First-principles data

Q: What does DFT (PBE) give for tetragonal PbCaZrTiO6 (I-4) (remark: doubtful: the cell and its end members may not have kept one structure)?
A: The alloy formation enthalpy from the I-42m parent compounds PbCaTi2O6 and PbCaZr2O6 is 4.036 meV atom⁻¹.